Simulation summary

At the HSE12 level, Hf2Mo [Cmcm] (-1% uniaxial strain along [010]) shows an average DOS within approximately ±0.2 eV of the Fermi level of 0.671 states/eV per atom, an energy difference ΔE with respect to the unstrained lattice of 1.135 meV per atom and a uniaxial stress (tension positive) of -1.768 GPa. According to HSE, ZrAg5Ga [P4/mmm] has an average DOS within approximately ±0.2 eV of the Fermi level of 0.589 states/eV per atom.